Task: estimate the DFT (r2SCAN) result for Si on O's site in rutile GeO2 [P42/mnm].
Answer: shortest Si–O bond length, q = +6 1.68 Å and off-center distance of the Si dopant, charge state +6 1.57 Å

Q: What does DD-RSH-CAM give for the point defect Si(O) in rhombohedral BaTiO3 (remark: this charge state isn't settled)?
A: The shortest Si–O bond length, q = +6 is 1.66 Å, the off-center distance of the Si dopant, charge state +6 is 1.95 Å, the shortest Si–O bond length, q = +4 is 1.62 Å, the off-center distance of the Si dopant, charge state +4 is 1.57 Å, the shortest Si–O bond length, q = +2 is 1.69 Å and the off-center distance of the Si dopant, charge state +2 is 1.13 Å.